Calculated properties

Calculations on NaSrVS₄ (P2₁/m, #11) with r2SCAN+SOC yield a spin-orbit-induced spin splitting in the valence band of 0.00 meV, a valence-band spin-splitting coefficient α of 0.00 eV Å, a conduction-electron spin splitting of 0.00 meV and a spin-splitting coefficient α for conduction electrons of 0.00 eV Å.
Calculations on La₃Ta₂O₂N₅ (I4/mmm, #139) with r2SCAN+SOC yield a spin-orbit-induced spin splitting in the valence band of 0.00 meV, a valence-band spin-splitting coefficient α of 0.00 eV Å, a conduction-electron spin splitting of 0.00 meV and a spin-splitting coefficient α for conduction electrons of 0.00 eV Å.
Calculations on C10H10Cl4N6Zn (Cmc21) with r2SCAN+SOC yield a spin-orbit-induced spin splitting in the valence band of 13 meV, a valence-band spin-splitting coefficient α of 0.07 eV Å and a conduction-electron spin splitting of 0.00 meV.
With r2SCAN+SOC, we obtain for Li2TlBiCl6 (R-3) a spin-orbit-induced spin splitting in the valence band of 0.00 meV, a valence-band spin-splitting coefficient α of 0.00 eV Å, a conduction-electron spin splitting of 0.00 meV and a spin-splitting coefficient α for conduction electrons of 0.00 eV Å.
With r2SCAN+SOC, we obtain for La5GaSe8 (I-4) a spin-orbit-induced spin splitting in the valence band of 0.00 meV, a valence-band spin-splitting coefficient α of 0.08 eV Å and a conduction-electron spin splitting of 0.00 meV.
Calculations on ordered AgAlSe₀.₅S₁.₅ (C2, #5) with r2SCAN+SOC yield a spin-orbit-induced spin splitting in the valence band of 34 meV and a conduction-electron spin splitting of 0.00 meV.
With r2SCAN+SOC, we obtain for Sr₂CaCl₆ (P4₂/mnm, #136) a spin-orbit-induced spin splitting in the valence band of 0.00 meV, a valence-band spin-splitting coefficient α of 0.00 eV Å, a conduction-electron spin splitting of 0.00 meV and a spin-splitting coefficient α for conduction electrons of 0.00 eV Å.
Calculations on CsTlCrO₄ (P2₁/m, #11) with r2SCAN+SOC yield a spin-orbit-induced spin splitting in the valence band of 0.00 meV, a valence-band spin-splitting coefficient α of 0.00 eV Å, a conduction-electron spin splitting of 0.00 meV and a spin-splitting coefficient α for conduction electrons of 0.00 eV Å.